Simulation summary

At the r2SCAN level, BaAgAl$_2$Sn [I4mm] shows a B$_0$ of 53 GPa. According to r2SCAN, Ag3GeF7 [Cm] has a B$_0$ of 46 GPa. According to r2SCAN, LaAg$_2$Zn$_3$ [P6/mmm] has a B$_0$ of 85 GPa. According to r2SCAN, UMn4Al8 [I4/mmm] has a B$_0$ of 101 GPa.